Calculated properties

| crystal | symmetry | case | theory | remark | result |
|---|---|---|---|---|---|
| RuPt3 | P4/mmm | (110) surface, 3.9 Å film | GGA-PBEsol | - | work function Φ 5.72 eV |
| (100) Sn2Mg2Ba surface | P4/nmm, no. 129 | slab thickness = 7.3 Å | HSE | - | calculated E_g 0.00 eV |
| (010) PdPtSi2 surface | Pmc2_1, no. 26 | slab thickness = 12.0 Å | r²SCAN | - | specific surface energy 2.10 J/m2 |
| YSiO | R-3m, no. 166 | arsenic replacing silicon, 1-in-14 replacement | HSE | - | calculated largest energy gap near the Fermi level 1.192 eV; calculated energy of the lowest unoccupied state relative to the highest occupied state 0.000 eV |
| RhMoTaTi | F-43m, no. 216 | - | optB88-vdW | - | density of states N(E) averaged over approximately E_F ± 0.2 eV 0.518 states/eV per atom; mean carrier speed at the Fermi energy 3.444 10⁵ m/s |
| WTi4 | P2_1/m, no. 11 | - | TM | - | calculated E_g 0.00 eV |
| NiNb2Si2 | Immm, no. 71 | - | r²SCAN | - | density of states N(E) averaged over approximately E_F ± 0.4 eV 0.317 states/eV per atom |
| (010) SnSr5Se6 surface | C2/m, no. 12 | slab thickness = 19.6 Å | HSE | - | ionization energy 3.86 eV |
| Al2Ti6PN | C2/m, no. 12 | - | LDA | doubtful: it includes the strain energy of another functional's geometry | mixing enthalpy with respect to Cmcm Ti3AlN and Cmcm Ti3AlP 19.14 meV/atom |
| (010) ScY5N6 surface | C2/m, no. 12 | slab thickness = 15.3 Å | r2SCAN+rVV10 | - | EA 2.29 eV |
| Co3Ni2Si5 | P4/mmm | (110) surface, 5.9 Å film | HSE | - | calculated E_g 0.00 eV |
| Zn4K2SrRb5Ge4 | Cm, no. 8 | far configuration | PBEsol+D3(BJ) | doubtful: it includes the strain energy of another functional's geometry | E_int of the pair (< 0 for attraction) -0.049 eV |